Calculated properties

formula; symmetry; method; remark; mixing enthalpy with respect to R-3 SiSbTe3 and R-3 SiSbS3 [meV/atom]
Si2Sb2Te3S3; P1; PBEsol+D3(BJ); doubtful: it includes the strain energy of another functional's geometry; 19.90
Si2Sb2TeS5; P1; PBEsol+D3(BJ); doubtful: it includes the strain energy of another functional's geometry; 6.507